DFT results

hexagonal Sn₂CoFe [P6/mmm], (0001)-plane biaxial strain: +3.6% / DFT-PBEsol / net magnetic moment: 0.48 μB per atom
cubic CuCs₂F₆ [Fm-3m], uniaxial strain ∥ [111]: -1% / DFT-PBE / net magnetic moment: 0.11 μB per atom
cubic perovskite VPbO₃, FM ordering / DFT-PBE / net magnetic moment: 0.09 μB per atom
orthorhombic NiFeB [Ima2] / SCAN / net magnetic moment: 0.89 μB per atom